Computed values

DFT-HSE06 predicts that Mn₂Mo₃O₈ [P3m1] has a calculated minimum direct band gap of 2.64 eV.

DFT-r2SCAN predicts that Mg₂NaPS [P3m1] has a calculated minimum direct band gap of 1.90 eV.